Compound  Symmetry  System  Functional  Remark  Result
BaMg2O7Si2  C2/c, no. 15  +4.5% equibiaxial strain in (001), other strain components zero  r2SCAN  -  strain energy per atom 15.85 meV per atom; average in-plane stress (tensile positive) 2.884 GPa
Al3Cu2Ir  P-3m1, no. 164  -  PBEsol  -  calculated band-gap energy 0.0 eV
CdPbS3Sn  P3m1, no. 156  -  PBEsol  -  bulk modulus 68 GPa
C12H30I4N2  C2/m, no. 12  -  WC  doubtful: it relaxed to a cell whose proportions differ from the given one's by over 8%  electron effective mass 2.32 mₑ